Calculated properties

non-crystalline HfSiO₄, reaction Hf-O + H2S → Hf-SH + H-O of one molecule with one Hf-O bond, at one 2.09 Å bond picked for a low transition state, with the attacked Hf bonded to 6 O, and the leaving O to 3 Hf at angles of 97° and 151° to the bond | r2SCAN+rVV10 (remark: barely checked against measurements; a learned potential made the glass; other bonds change too; probably about 0.2 eV too low, to judge by coupled cluster on molecules; the search is unsure in glasses with a metal; the attacked bond doesn't fully break) | saddle-point energy (isolated molecule + pristine glass taken as zero) -0.27 eV | energy barrier relative to the most stable pre-reaction complex at the bond 0.80 eV
densified amorphous SiO2, reaction Si-O + NH3 → Si-NH2 + H-O of one molecule with one Si-O bond, at one 1.65 Å bond picked for a low transition state, with the attacked Si bonded to 4 O, and the leaving O to 2 Si at an angle of 123° to the bond | rev-vdW-DF2 on r2SCAN+rVV10 geometries (remark: barely checked against measurements; the glass is a bond-switching model; probably about 0.2 eV too low, to judge by coupled cluster on molecules) | saddle-point energy (isolated molecule + pristine glass taken as zero) 0.41 eV | energy barrier relative to the most stable pre-reaction complex at the bond 0.85 eV